First-principles data

2L-Nb2CuS4 / r2SCAN+rVV10 / normal stiffness: 79.8 GPa/nm / shear stiffness: 11.4 GPa/nm / gap between the layers' outermost nuclei: 3.040 Å
2L-NbFeTe4 / r2SCAN+rVV10 / normal stiffness: 52.9 GPa/nm / shear stiffness: 19.3 GPa/nm / gap between the layers' outermost nuclei: 2.783 Å
2L-BaSb2F12 / r2SCAN+rVV10 (remark: this method failed a lab check: normal stiffness) / normal stiffness: 55.6 GPa/nm
bilayer TiS2 / r2SCAN+rVV10 / normal stiffness: 70.7 GPa/nm / shear stiffness: 22.5 GPa/nm / gap between the layers' outermost nuclei: 2.950 Å
2L-CaHCl / r2SCAN+rVV10 (remark: this method failed a lab check: normal stiffness) / normal stiffness: 66.2 GPa/nm
2L-ZrTiSe4 / r2SCAN+rVV10 / normal stiffness: 63.8 GPa/nm / shear stiffness: 19.6 GPa/nm / gap between the layers' outermost nuclei: 2.996 Å
bilayer CaCl2(H2O)2 / r2SCAN+rVV10 (remark: this method failed a lab check: normal stiffness) / normal stiffness: 94.7 GPa/nm
2L-LiReO2F4 / r2SCAN+rVV10 (remark: this method failed a lab check: normal stiffness) / normal stiffness: 69.2 GPa/nm
2L-GeBi2Se4 / r2SCAN+rVV10 / normal stiffness: 36.9 GPa/nm / shear stiffness: 9.8 GPa/nm / gap between the layers' outermost nuclei: 2.832 Å
2L-ZrNI / r2SCAN+rVV10 (remark: this method failed a lab check: normal stiffness) / normal stiffness: 37.1 GPa/nm
bilayer LuHCl / r2SCAN+rVV10 (remark: this method failed a lab check: normal stiffness) / normal stiffness: 47.5 GPa/nm
bilayer GeS / r2SCAN+rVV10 (remark: this method failed a lab check: normal stiffness) / normal stiffness: 81.6 GPa/nm
bilayer InSiS3 / r2SCAN+rVV10 / normal stiffness: 47.8 GPa/nm / shear stiffness: 10.1 GPa/nm / gap between the layers' outermost nuclei: 3.201 Å
bilayer CaHI / r2SCAN+rVV10 (remark: this method failed a lab check: normal stiffness) / normal stiffness: 31.0 GPa/nm
2L-VAgP2S6 / r2SCAN+rVV10 / normal stiffness: 48.9 GPa/nm / shear stiffness: 11.6 GPa/nm / gap between the layers' outermost nuclei: 2.823 Å
CrCl3 homobilayer (parent space group 12) / r2SCAN+rVV10 (remark: this method failed a lab check: normal stiffness) / normal stiffness: 49.3 GPa/nm
2L-CoTe / r2SCAN+rVV10 / normal stiffness: 42.9 GPa/nm / shear stiffness: 29.1 GPa/nm / gap between the layers' outermost nuclei: 3.099 Å